First-principles data

Compound; System; Theory; Remark; Result
m-HfO2; complex formed by a Li interstitial defect and Hf-site Ti, defect charge of +1; r2SCAN meta-GGA; such values missed their lab check; "defect-induced change in the 1s binding energy of one oxygen atom 1.6 Å from the center of the defect (initial-state model, relative to the perfect crystal) 0.58 eV; oxygen 1s initial-state core-level shift (CLS) in binding energy with respect to the pristine crystal, for the one atom with the lower value among 2 inequivalent types 1.7 Å from the center of the defect 0.20 eV; O 1s BE shift vs. defect-free bulk in the initial-state approximation (single atom 1.7 Å from the defect centre, higher-valued of 2 environments at this distance) 0.46 eV; defect-induced change in the 1s binding energy of one oxygen atom 2.4 Å from the center of the defect (initial-state model, relative to the perfect crystal) -0.09 eV; initial-state O 1s core-level binding energy shift relative to pristine bulk for an atom 2.8 Å from the defect center (3rd highest value among 3 inequivalent site types at that distance) 0.30 eV; oxygen 1s initial-state chemical shift in binding energy, referenced to the perfect lattice, for the atom with the 2nd highest value among 3 distinct kinds lying 2.8 Å from the centre of the defect 0.38 eV"
monoclinic ZrO2; complex formed by a H interstitial defect and Zr-site La, defect charge of 0; r2SCAN meta-GGA; such values missed their lab check; "defect-induced change in the 1s binding energy of one oxygen atom 1.0 Å from the center of the defect (initial-state model, relative to the perfect crystal) 1.06 eV; defect-induced change in the 1s binding energy of one oxygen atom 2.0 Å from the center of the defect (initial-state model, relative to the perfect crystal) -0.38 eV; defect-induced change in the 1s binding energy of one oxygen atom 2.4 Å from the center of the defect (initial-state model, relative to the perfect crystal) -0.19 eV; defect-induced change in the 1s binding energy of one oxygen atom 2.5 Å from the center of the defect (initial-state model, relative to the perfect crystal) -0.10 eV; defect-induced change in the 1s binding energy of one oxygen atom 2.8 Å from the center of the defect (initial-state model, relative to the perfect crystal) 0.03 eV; defect-induced change in the 1s binding energy of one oxygen atom 3.1 Å from the center of the defect (initial-state model, relative to the perfect crystal) 0.12 eV"